Calculated properties

Q: What does SCAN give for ordered In$_{0.625}$Al$_{0.375}$N (C2/m) (ε$_{biax}$ = -0.5% in the (010) plane)?
A: The hole mass (harmonic mean over directions) is 0.686 m_e.

Task: estimate the PBEsol result for Hf2SnGeO8 (Cmmm) (+0.5% biaxial strain in the (001) plane).
Answer: hole mass (harmonic mean over directions) 1.741 m_e, energy relative to the unstrained cell 0.532 meV/atom and mean in-plane stress, positive in tension 1.814 GPa

Task: estimate the PBEsol result for PbTa$_2$O$_6$ (lead metatantalate) (Pnma) (-0.8% strain applied along the [001] axis) (remark: doubtful).
Answer: hole mass (harmonic mean over directions) 0.943 m_e

Task: estimate the GFN1-xTB (tight binding) result for γ-copper iodide (ε$_{biax}$ = -2% in the (111) plane).
Answer: hole mass (harmonic mean over directions) 0.840 m_e, energy relative to the unstrained cell 6.852 meV/atom and mean in-plane stress, positive in tension -1.836 GPa
When unstrained CuI (F-43m) is measured, the hole mass is 1.4 m_e (from emission band temperature shift, exciton-electron collision emission).

Q: What does rev-vdW-DF2 give for CdSn2ZnO4 (Imm2) (at 3 GPa) (remark: doubtful)?
A: The hole mass (harmonic mean over directions) is 0.367 m_e.

Q: What does PBE give for TiSi3O8 (R3m) (+2.25% shear strain between [0001] and [1-100])?
A: The hole mass (harmonic mean over directions) is 1.454 m_e.

Q: What does AM05 give for Ba$_2$CaTi$_3$O$_9$ (Cmmm) (sheared by +1.2% between the [001] and [100] axes)?
A: The hole mass (harmonic mean over directions) is 1.105 m_e.

Task: estimate the PBEsol result for titania(B) (ε$_{biax}$ = +0.75% in the (100) plane).
Answer: hole mass (harmonic mean over directions) 3.382 m_e, energy relative to the unstrained cell 1.126 meV/atom and mean in-plane stress, positive in tension 2.173 GPa
Experiment gives unstrained TiO2 (anatase, I41/amd) a hole mass of 0.8 m_e.

Q: What does PBE give for ScInO3 (R32) (+2% biaxial strain in the (0001) plane)?
A: The hole mass (harmonic mean over directions) is 1.693 m_e, the energy relative to the unstrained cell is 9.201 meV/atom and the mean in-plane stress, positive in tension is 5.962 GPa.

Q: What does PBEsol+U give for KLaZr2O6 (P4/mmm) (remark: doubtful)?
A: The hole mass (harmonic mean over directions) is 1.582 m_e.

Task: estimate the PBEsol result for K2NiF4-type strontium orthotitanate (under 4 GPa pressure).
Answer: hole mass (harmonic mean over directions) 1.416 m_e

Task: estimate the LDA (VWN) result for h-BN (P63/mmc) (-2.4% biaxial strain in the (0001) plane) (remark: doubtful).
Answer: hole mass (harmonic mean over directions) 0.888 m_e

Task: estimate the r2SCAN result for Pb$_2$HfTiO$_6$ (P4/mmm) (under 3 GPa pressure).
Answer: hole mass (harmonic mean over directions) 0.457 m_e

Task: estimate the PBE result for CuCo$_4$AlSe$_8$ (F-43m) (-1% strain applied along the [111] axis) (remark: doubtful: the gap is so narrow that the bands may be inverted).
Answer: hole mass (harmonic mean over directions) 0.718 m_e

Q: What does PBEsol give for ordered Sc$_{0.5}$In$_{0.5}$N (C2/m) (ε$_{biax}$ = -2.25% in the (001) plane)?
A: The hole mass (harmonic mean over directions) is 0.518 m_e, the energy relative to the unstrained cell is 14.97 meV/atom and the mean in-plane stress, positive in tension is -9.349 GPa.

Task: estimate the PBEsol result for defect chalcopyrite CdGa2Se4 (I-4) (+1.5% biaxial strain in the (001) plane).
Answer: hole mass (harmonic mean over directions) 0.288 m_e, energy relative to the unstrained cell 1.408 meV/atom and mean in-plane stress, positive in tension 0.584 GPa